First-principles data

Calculations on cubic BaCl2 [Fm-3m] with PET-MAD-S 1.6 (machine-learned potential) yield a K_0 of 31 GPa. Experimentally, BaCl2 (Pnma) has a bulk modulus of 47.2 GPa.

With SevenNet-0 (machine-learned potential), we obtain for In4AsPSb2 [Pm] (1 + 1 superlattice) a K_0 of 38 GPa.